Calculated properties

At the PBE0-D3(BJ) on r2SCAN+rVV10 geometries level, the reaction Si-O + HF → Si-F + H-O of one molecule with one Si-O bond in SiO₂ in non-crystalline form (at one 1.63 Å bond picked as typical, with the attacked Si bonded to 4 O, and the leaving O to 2 Si at an angle of 126° to the bond) (remark: the same calculation in r2SCAN+rVV10 missed its lab check on reaction energies; a learned potential made the glass) shows a reaction energy (from the free gas and the empty glass, negative if favourable) of 0.41 eV.
According to transition-state theory on rev-vdW-DF2//r2SCAN+rVV10, the reaction Hf(NMe2)4 → Hf(NMe2)3* + NMe2* (Hf(NMe2)4 = tetrakis(dimethylamido)hafnium) at a full inhibitor layer of butyl(dimethylamino)dimethylsilane (bound by SiMe2(nBu)(NMe2) → SiC8H20N* + ½ H2; 1.3 per nm²) on clean (111) facet of Cu (1.48 nm² cell, gas at 10 Pa) (remark: not checked against measurements; an unconfirmed saddle; the inhibitors move aside, over an unknown barrier; with estimated vibrations) has a log10 of the rate constant of the reaction from the adsorbed state in s⁻¹ (250 °C) of -2.1.
At the RPBE//r2SCAN+rVV10 level, the etch step *RhBr + *Br → RhBr2(g) (the Rh is an adatom, and takes Br from the terrace) on Rh(111) with 4.0 Br per nm² on its terrace (0.99 nm² cell) (remark: not checked against measurements; its electronic state is in doubt; r2SCAN+rVV10's magnetism here may be an artefact; the open-shell product is less sure) shows a desorption energy of the gaseous product of 2.55 eV and a desorption energy of the gaseous product (from its lowest adsorbed form found) of 2.71 eV.
According to r2SCAN + T-matrix and Boltzmann transport, the point defect Hf_In in bixbyite indium sesquioxide (C2-symmetric In site, charge +1, no free-carrier scattering, 1e20 defects/cm³) (remark: this method missed its lab check on dopants that give free carriers) has a mean phonon-defect scattering rate from the mass change alone (0.5 THz) of 0.0049 ns⁻¹, a mean phonon-defect scattering rate from the mass change alone (1 THz) of 0.085 ns⁻¹, a mean phonon-defect scattering rate from the mass change alone (1.5 THz) of 0.53 ns⁻¹, a mean phonon-defect scattering rate from the mass change alone (2 THz) of 2.4 ns⁻¹, a mean phonon-defect scattering rate from the mass change alone (3 THz) of 17 ns⁻¹ and a mean phonon-defect scattering rate from the mass change alone (4 THz) of 22 ns⁻¹.
At the transition-state theory with Eckart tunneling on ωB97M-V//ωB97X-D3(BJ) level, the gas-phase silylation reaction MoO₂F₂ + Si₂H₆ → MoO₂(SiH₃)F + SiH₃F (remark: not checked against measurements) shows a log10 of the rate constant in cm³ molecule⁻¹ s⁻¹ (100 °C, high-pressure limit) of -32.7, a log10 of the rate constant in cm³ molecule⁻¹ s⁻¹ (200 °C, high-pressure limit) of -28.8, a log10 of the rate constant in cm³ molecule⁻¹ s⁻¹ (300 °C, high-pressure limit) of -26.3 and a log10 of the rate constant in cm³ molecule⁻¹ s⁻¹ (400 °C, high-pressure limit) of -24.5.
At the LAK on r2SCAN geometries level, an H atom (of a hydroxyl; nearest O at 1.019 and 1.59 Å; its O has Ga at 1.83 Å (which has 4 O), Ga at 1.93 Å (5 O)) at interstitial H (charge -1; as a hydroxyl; nearest metals Ga at 2.2 Å, Ga at 2.7 Å, Ga at 3.0 Å, Ga at 3.2 Å and Ga at 3.3 Å) in am-Ga₂O₃ (remark: such values missed their lab check, which had only other elements; a learned potential made the glass; metals trap two of the electrons, and in HSE06 such forms are almost never as stable as charge +1; includes a lasting rearrangement of the glass) shows a quadrupole coupling C_Q of ²H of 0.162 MHz and a field-gradient asymmetry η of 0.11.
At the r2SCAN-D4//ωB97X-D3(BJ) level, the gas-phase dissociative ionization e⁻ + Ti(NEtMe)4 → Ti(NEtMe)3 + NEtMe⁺ (rearranged) + 2 e⁻ (remark: not checked against measurements) shows a thermochemical threshold energy at 0 K of 8.68 eV.
According to r2SCAN+rVV10, a perovskite superlattice with SrTiO₃ and BaTiO₃ layered parallel to the (110) plane (3 and 1 cation planes in turn, stress-free, space group Pm, pseudocubic axes a ≤ b) (remark: not checked against measurements; functionals disagree on how polar it is; the cell is polar, so this may be a frozen ferroelectric's response; omits the quantum motion that keeps real SrTiO3 non-polar) has an ionic polarization from formal charges of 14.5 μC/cm².
At the PBE0-D3(BJ)/SMD//B3LYP-D4 with 12 explicit outer waters level, the complexation reaction [Si(OH)₄] + C₂H₄O₃ ⇌ [Si(C₂H₂O₃)(OH)₂(H₂O)] + H₂O in aqueous medium (ligand, in any protonation state: glycolate) (remark: not checked against measurements, and ωB97M-V/SMD's mean absolute error on binding constants is 1.8 log units) shows a log10 of the equilibrium constant at 25 °C of -0.6.
According to harmonic transition-state theory on optB88-vdW//rev-vdW-DF2, the reaction RuF4* → RuF3* + F* on Al-terminated RuAl(100) precovered with 7.4 C per nm² (1.07 nm² cell) (remark: the same calculation in rev-vdW-DF2 missed its lab check on clean surfaces' barriers; the surface itself rearranges; the layer rearranges into a lower form than its reference; the layer has a lower arrangement that the search missed; the search may have missed a lower arrangement of the layer; may be too fast, as any rise to the separated fragments isn't counted; further bonds break past the saddle) has a log10 of the backward rate constant in s⁻¹ (300 °C, per site at unit coverages) of 8.1.
According to r²SCAN, an O atom (bonded to 1 In, 1 Ga and 1 Zn; to 1 In, 1 Ga and 2 Zn without the defect; 2.40 Å from the defect) at an O vacancy holding two H (charge 0; as two H on metals; the missing O was bonded to 1 In, 1 Ga and 1 Zn; nearest metals Ga at 1.9 Å, Zn at 2.3 Å, In at 2.5 Å, Ga at 2.8 Å and Ga at 3.1 Å) in am-InGaZnO₄ (remark: such values missed their lab check; a learned potential made the glass; includes a lasting rearrangement of the glass) has a quadrupole coupling C_Q of ¹⁷O of 5.31 MHz and a field-gradient asymmetry η of 0.20.
According to PBE0-D3(BJ)//ωB97X-D3(BJ), the gas-phase ion-pair formation e⁻ + SnMeCl → SnMe⁺ + Cl⁻ + e⁻ (remark: not checked against measurements) has a thermochemical threshold energy at 0 K of 7.24 eV.